Simulation summary

Formula, Symmetry, Case, Theory, Result
TaWCo3Ni3, "Amm2, orthorhombic", -, PBEsol+SOC, electronic density of states near the Fermi level (within about 0.2 eV) 0.535 states/eV per atom
SrV2MoO8, C2/m, -1.5% biaxial strain in the (010) plane, MACE-MPA-0 (machine-learned potential), mean atomic volume 15.6 Å3/atom
SrCu3O4, "Cmmm, orthorhombic", -, PBEsol+SOC, electronic density of states near the Fermi level (within about 0.2 eV) 0.309 states/eV per atom; largest atomic spin magnetic moment 0.222 μB; largest magnitude of the atomic orbital moment μL 0.012 μB
In4Ga2N3As3, "P3m1, trigonal", -, r2SCAN, unit cell dimension a 3.794 Å; cell length c 19.17 Å; ρ 6.014 g/cm3; mean nearest-neighbor separation 2.262 Å; smallest first-neighbour distance of arsenic 2.375 Å; maximum first-shell As–neighbour separation r_max 2.669 Å
TiSn2S6, "P-31m, trigonal", -, r2SCAN+rVV10, formation energy -0.84 eV per atom
BeZnSiGeAs4, C2, C2 order, evGW0@r2SCAN, computed band gap 1.41 eV
Co2Ru4Ni6Cu3, "C2/m, monoclinic", uniaxial strain ∥ [010]: -2.25%, PBEsol, unit cell dimension a 4.457 Å; unit-cell parameter b 7.495 Å; cell length c 10.19 Å; ρ 10.39 g/cm3; mean nearest-neighbor separation 2.482 Å; smallest first-neighbour distance of cobalt 2.498 Å
YScGaN3, "Imm2, orthorhombic", -, r2SCAN, formation energy -1.35 eV per atom